First-principles data

the reaction CH3O* → HCHO* + H* on Mo(321)
functional: rev-vdW-DF2
remark: this method missed its lab check
activation barrier from the adsorbed reactant: 0.72 eV